Simulation summary

hybrid DFT (HSE06) gives HfSn2PtSe8 [P3m1] a theoretical band gap of 0.64 eV.
BEEF-vdW predicts that GeSnC [Fdd2] has a theoretical band gap of 0.00 eV.
LDA (VWN) predicts that W2CoAl3 [R-3m] (+3% equibiaxial strain in (0001)) has a theoretical band gap of 0.00 eV.
HSEsol gives RbTaI6 [R-3m] a theoretical band gap of 1.79 eV.